At the r²SCAN level, Nb2VNi (Ama2) shows an average nearest-neighbor distance around Nb (CN = 14) of 2.873 Å.